When Si0.5Ge0.5 (alloy, amorphous) is measured, the optical gap is 1.45 eV (film, hydrogenated a-Si,Ge:H, about 50 at.% Ge, glow discharge, Tauc plot). When ordered Si₀.₅Ge₀.₅ (space group P3m1) ((101̄0)-plane biaxial strain: +2%) is calculated with GGA-PBE, the calculated energy band gap is 0.23 eV.
When TaNbAsP (space group Imm2) (ε_[100] = -1.5%, uniaxial) is calculated with GGA-PBEsol (remark: doubtful: the k-mesh, or the interpolation on it, may be too coarse), the near-Fermi-level density of states (DOS, window half-width ≈ 0.2 eV) is 0.166 states/eV per atom and the average band velocity magnitude at E_F is 3.413 10⁵ m/s.
We ran r2SCAN meta-GGA on a two-dimensional crystal of tungsten(IV) sulfide (under an in-plane biaxial strain of +1.6%) and found that its ionization potential is 5.77 eV.
When Cs₂FeCdSi₆N₆ (space group Fm3̄m) is calculated with GGA-PBE, the average electron effective mass is 0.82 m₀.